[DFT (r2SCAN)] MnPdZn2 in Fm-3m: absorptive part of the interband relative permittivity at 3 eV = 9.3, absorptive part of the interband relative permittivity at 5 eV = 6.1
[DFT (r2SCAN)] Cu₂Pd₃La₂ in Cmcm, no. 63: absorptive part of the interband relative permittivity at 3 eV = 14, absorptive part of the interband relative permittivity at 5 eV = 7.4
[DFT (r2SCAN)] AuNi₄Yb in F4̄3m, no. 216: absorptive part of the interband relative permittivity at 0.5 eV = 67, absorptive part of the interband relative permittivity at 0.75 eV = 47, absorptive part of the interband relative permittivity at 1 eV = 54, absorptive part of the interband relative permittivity at 1.25 eV = 40, absorptive part of the interband relative permittivity at 1.5 eV = 35, absorptive part of the interband relative permittivity at 2 eV = 22
[DFT (r2SCAN)] In₂Pt₈P in P4/mmm, no. 123: absorptive part of the interband relative permittivity at 3 eV = 14, absorptive part of the interband relative permittivity at 5 eV = 7.5
[DFT (r2SCAN)] La2Pd4GeSb3 in P-4m2: absorptive part of the interband relative permittivity at 3 eV = 10, absorptive part of the interband relative permittivity at 5 eV = 7.1
[DFT (r2SCAN)] MgPt2Zn2 in P4/mbm: absorptive part of the interband relative permittivity at 3 eV = 9.4, absorptive part of the interband relative permittivity at 5 eV = 7.1
[DFT (r2SCAN)] Ni₇Ge₃ in C2/m, no. 12: absorptive part of the interband relative permittivity at 3 eV = 9.3, absorptive part of the interband relative permittivity at 5 eV = 10
[DFT (r2SCAN)] AgNiSb₂ in P3̄m1, no. 164: absorptive part of the interband relative permittivity at 0.5 eV = 20, absorptive part of the interband relative permittivity at 0.75 eV = 27, absorptive part of the interband relative permittivity at 1 eV = 31, absorptive part of the interband relative permittivity at 1.25 eV = 31, absorptive part of the interband relative permittivity at 1.5 eV = 36, absorptive part of the interband relative permittivity at 2 eV = 22